Calculated properties

V at the (10-12)[1-210] symmetric tilt grain boundary in hcp Ru, one solute atom per 0.69 nm²
functional: GGA-PBEsol
remark: only its sign in r2SCAN was checked against measurements
Rice-Wang ΔW<sub>sep</sub> per solute, most favorable free-surface site on either side of the fracture (< 0 embrittling): -0.05 eV